Computed values

compound, space group, theory, calculated band gap [eV]
Sc5BN6, P2/m, r²SCAN0, 2.1
As1 Hf1 P1 Ti1, #187, LDA, 0.0